Computed values

PBEsol gives a slab cut parallel to the (010) plane of PdNi2P (about 8 Å thick (on the ordered crystal's own axes), with Pt for the outermost Pd) a work function of 5.2 eV. SCAN+rVV10 predicts that the Pd2Au5Ag2 (100) surface (C2/m) (8.5 Å film) (remark: doubtful) has a work function of 5.0 eV. HSE06 predicts that the (10-11) surface of Sc2Hf3N4 (P-3m1) (8.1 Å film) has a work function of 3.4 eV. HISS predicts that the (110) surface of Sc3CuO (Cmcm) (9.4 Å film) has a work function of 3.2 eV. HSE06 gives a slab cut parallel to the (110) plane of Fe4Ge (about 9 Å thick, with Os for the outermost Fe) (remark: doubtful) a work function of 4.8 eV. r2SCAN predicts that a (001) film of HfZrCuSi4 (about 7 Å thick (on the ordered crystal's own axes)) has a work function of 4.3 eV. r2SCAN predicts that the MgLa3Al (001) surface (Cmcm) (10.9 Å film) has a work function of 3.2 eV. r2SCAN gives a (010) film of CaPtGa2 (about 10 Å thick, with Sr for the outermost Ca) a work function of 2.2 eV. HSE12s predicts that a slab cut parallel to the (001) plane of Zn3In (about 8 Å thick, with Al for the outermost In) has a work function of 4.1 eV. PBEsol gives the W3Mo (100) surface (P4/nmm) (6.3 Å film) a work function of 4.2 eV. HSE06 predicts that the Sc5AuAl4 (110) surface (P4/mmm) (4.8 Å film) has a work function of 3.3 eV. PBEsol gives the (100) surface of SnAs (tin monoarsenide) (I4mm) (9.9 Å film) a work function of 4.7 eV. r2SCAN+SOC predicts that the LaPdZnGe2 (100) surface (I-4m2) (6.3 Å film) (remark: doubtful: the cell's symmetry or starting geometry may have kept it from a lower structure) has a work function of 4.0 eV. HSE03 gives the (100) surface of YPt2Cu (I4/mmm) (10.2 Å film) a work function of 3.7 eV. r2SCAN predicts that the (001) surface of MgScNi (Cmcm) (7.5 Å film) has a work function of 3.6 eV. r2SCAN predicts that the Rh2Pt3 (110) surface (I4/mmm) (3.9 Å film) has a work function of 5.7 eV. v2-sregTM gives the IrRhZnGa (110) surface (F-43m) (4.2 Å film) a work function of 4.9 eV. PBEsol predicts that the (010) surface of Ag3Zn3Al2 (C2/m) (4.6 Å film) has a work function of 4.5 eV. HSE06 gives the NbMo8 (110) surface (I4/mmm) (13.3 Å film) a work function of 4.5 eV. PBEsol gives the (10-10) surface of MoNiAs (P-62m) (10.3 Å film) a work function of 4.3 eV. r2SCAN predicts that the (100) surface of Hf2Zr3Rh3 (Immm) (8.5 Å film) has a work function of 3.8 eV. r2SCAN gives the (010) surface of YAsS (Pnma) (5.7 Å film) a work function of 4.8 eV. PBEsol gives the (100) surface of Cu8Sb (I4/mmm) (7.8 Å film) (remark: doubtful) a work function of 4.4 eV. r2SCAN predicts that the MnFeNiGa (110) surface (F-43m) (8.0 Å film) (remark: doubtful) has a work function of 4.7 eV.